Computed values

We ran PET-OMat-S (machine-learned potential) on zirconium titanium germanide (Zr₂TiGe₆) in C222 and found that its wavenumber of the lowest-lying optical phonon at the Brillouin zone centre (negative if imaginary) is 77.41 cm-1.
When LuFeNS in P4/mmm is calculated with DFT (PBEsol) (remark: not the ground state), the wavenumber of the lowest-lying optical phonon at the Brillouin zone centre (negative if imaginary) is -204.7 cm-1.
We ran rev-vdW-DF2 on Mo2SSe3 in P3m1 and found that its wavenumber of the lowest-lying optical phonon at the Brillouin zone centre (negative if imaginary) is 26.62 cm-1.
We ran GFN1-xTB (tight binding) on InAl2P2As in P3m1 and found that its wavenumber of the lowest-lying optical phonon at the Brillouin zone centre (negative if imaginary) is 20.94 cm-1.
When RhInCu2 in Pmm2 is calculated with PET-OMAD-S (machine-learned potential), the wavenumber of the lowest-lying optical phonon at the Brillouin zone centre (negative if imaginary) is 79.40 cm-1.
We ran MACE-MPA-0 (machine-learned potential) on La₂CdZnAs₂O₂ in P4̄m2 and found that its wavenumber of the lowest-lying optical phonon at the Brillouin zone centre (negative if imaginary) is 51.83 cm-1.
We ran SevenNet-l3i5 (machine-learned potential) on KCu₂PSe₄ in I222 and found that its wavenumber of the lowest-lying optical phonon at the Brillouin zone centre (negative if imaginary) is -33.30 cm-1.
We ran DFT (PBEsol) on Mg4Au3Ga in R-3m and found that its wavenumber of the lowest-lying optical phonon at the Brillouin zone centre (negative if imaginary) is 44.77 cm-1.
We ran DFT-LDA on titanium germanide (Ti₃Ge) in Pm3̄n and found that its wavenumber of the lowest-lying optical phonon at the Brillouin zone centre (negative if imaginary) is 139.5 cm-1.
We ran DFT (PBEsol) on CoCuAl intermetallic in I4mm and found that its wavenumber of the lowest-lying optical phonon at the Brillouin zone centre (negative if imaginary) is 210.6 cm-1.
When Fe₃CoNi₄ intermetallic in P4/mmm is calculated with SevenNet-l3i5 (machine-learned potential), the wavenumber of the lowest-lying optical phonon at the Brillouin zone centre (negative if imaginary) is 80.93 cm-1.
When Cs₄CdZnSn₂ intermetallic in C2/m is calculated with MACE-MPA-0 (machine-learned potential) (remark: doubtful: it relaxed to a cell whose proportions differ from the given one's by over 8%), the wavenumber of the lowest-lying optical phonon at the Brillouin zone centre (negative if imaginary) is 33.35 cm-1.